- Bi1 In2 Sb1 in P-4m2, tetragonal: DFT-LDA alloy formation enthalpy from the F-43m parent compounds InSb and InBi 5.152 meV/atom, highest zone-center phonon frequency of the computed cell 173.0 cm-1